Simulation summary

| compound | symmetry | method | remark | result |
|---|---|---|---|---|
| BaCuSi | P213 | r²SCAN, for the best-conducting or the mean polarisation | above a zero of ε1 at 0.20 eV that is too damped to count | lowest plasmon energy ħω_p (highest-conductivity or averaged polarization) 0.96 eV |
| RbMnBi | P4/nmm | HSE | - | calculated minimum direct energy gap 1.12 eV |
| trigonal Ni2Al2Ge | No. 164 | r²SCAN | - | phonon-limited resistivity at 300 K along the most conductive direction (r2SCAN) 6.28 micro-ohm cm; r2SCAN electrical resistivity anisotropy ratio (max/min) 2.95; phonon-limited electrical resistivity at 77 K from the Ziman formula 0.95 micro-ohm cm; phonon-limited (1/ρ)(dρ/dT) at T = 300 K from r2SCAN 0.383 % per K; τ_Drude (300 K, r2SCAN) 20.5 fs; r2SCAN plasma frequency 5.45 eV |
| monoclinic RbKWO4 | No. 12 | GGA-PBEsol | - | volume 19.2 Å³/atom |